| formula | system | theory | remark | result |
|---|---|---|---|---|
| monoclinic (P21/c) HfO2 with Cd on 3.12% of the cation sites and compensating vacancies on 1.56% of the O sites | stress-free, one quasi-random Hf31CdO63 cell | HSE06 on r2SCAN+rVV10 geometries | not checked against measurements | calculated electronic band gap (counting any defect levels) 5.1 eV |
| B4-type GaN with 25% of its cation sites occupied by Sc, columnar dopant ordering along the c axis | zero stress, Ga36Sc12N48 supercell, lowest-energy unconstrained polarization switching path found for 48 formula units | HSE06 on r2SCAN+rVV10 geometries | - | calculated electronic band gap (at the transition state) 3.4 eV |
| cation-codoped polar orthorhombic HfO2 containing Al (12.5% of cation sites) and Nb (12.5% of cation sites) | zero stress, one Hf24Al4Nb4O64 special quasirandom structure (SQS) | HSE06 on r2SCAN+rVV10 geometries | not checked against measurements | calculated electronic band gap (counting any defect levels) 4.6 eV |
| anatase TiO2 with 2 La for Ti and 1 O vacancy in 16 formula units | lowest arrangement found, stress-free, space group Pm | DFT-LDA | not checked against measurements; the anatase cell is partly reconstructed; functionals give different space groups | calculated electronic band gap 2.1 eV |
| antipolar orthorhombic (Pbca) Hf0.5Zr0.5O2 where Sn occupies 6.25% of the cation sites and uncompensated vacancies occupy 3.12% of the O sites | zero stress, one Hf15Zr15Sn2O62 special quasirandom structure (SQS) | HSE06 on r2SCAN+rVV10 geometries | not checked against measurements | calculated electronic band gap (counting any defect levels) 3.6 eV |
| Al0.67Sc0.33N (wurtzite), Y content 8.33% of cation sites | (0001)-oriented film at +2% epitaxial strain, biaxial, one Al28Sc16Y4N48 special quasirandom structure, uniform switching through the hexagonal layered (h-BN-type) phase | HSE06 on r2SCAN+rVV10 geometries | - | calculated electronic band gap (at the transition state) 2.2 eV |
| Sr4Ti3O10 in the Ruddlesden-Popper structure | (001) film at -0.5% biaxial strain, space group Cmce | DD-PBE0 on r2SCAN+rVV10 geometries | not checked against measurements | calculated electronic band gap 3.5 eV |
| BaTiO3 with the perovskite structure | (001) film, -2% epitaxial strain, P4mm structure | r2SCAN+rVV10 | not checked against measurements | calculated electronic band gap 2.2 eV |
| Ge-doped polar orthorhombic (Pca2_1) Hf0.5Zr0.5O2 with Ge on 6.25% of the cation sites and uncompensated vacancies on 3.12% of the O sites | stress-free, one SQS (Hf15Zr15Ge2O62), homogeneous switching, polar layers become spacers and spacers become polar | HSE06 on r2SCAN+rVV10 geometries | - | calculated electronic band gap (at the transition state) 3.7 eV |
| m-phase ZrO2 (P21/c) containing lanthanum at 6.25% and vanadium at 6.25% of all cations | zero stress, one Zr28La2V2O64 special quasirandom structure (SQS) | HSE | not checked against measurements | calculated electronic band gap (counting any defect levels) 3.7 eV |
| polar orthorhombic (Pca21) Hf0.5Zr0.5O2 with Ce on 6.25% of the cation sites | ε = -2% (biaxial), (001) film, Hf15Zr15Ce2O64 SQS supercell, uniform P reversal, oxygen moving across the cation planes via a Pbcm structure | HSE06 on r2SCAN+rVV10 geometries | - | calculated electronic band gap (at the transition state) 4.0 eV |
| Ga0.75Sc0.25N (wurtzite), Y content 8.33% of cation sites | σ = 0, Ga32Sc12Y4N48 SQS (one configuration), homogeneous P reversal, wurtzite → h-BN-like → inverted wurtzite | HSE06 on r2SCAN+rVV10 geometries | - | calculated electronic band gap (at the transition state) 2.6 eV |
| rock-salt MgO with 4 Ba for Mg in 16 formula units | one quasi-random cell, stress-free, space group P1 | HSE06 on r2SCAN+rVV10 geometries | not checked against measurements; the rock-salt cell is probably only metastable; the rock-salt cell is partly reconstructed | calculated electronic band gap 4.5 eV |
| 5-layer stack of WS2 in AbA BcB CbC BcB CaC stacking | sites labeled bottom to top, uppercase for anions and lowercase for cations | HSE06 on r2SCAN+rVV10 geometries | not checked against measurements | calculated electronic band gap 1.7 eV |
| monoclinic (P21/c) HfO2 with La on 12.5% of the cation sites, Ce on 6.25% of the cation sites and compensating vacancies on 3.12% of the O sites | stress-free, one quasi-random Hf26La4Ce2O62 cell | HSE06 on r2SCAN+rVV10 geometries | not checked against measurements | calculated electronic band gap (counting any defect levels) 3.6 eV |
| polar orthorhombic (Pca21) ZrO2 with In on 12.5% of the cation sites and compensating vacancies on 3.12% of the O sites | stress-free, one quasi-random Zr28In4O62 cell, uniform polarization reversal with oxygen crossing the cation planes, through Pbcm | HSE06 on r2SCAN+rVV10 geometries | - | calculated electronic band gap (at the transition state) 4.7 eV |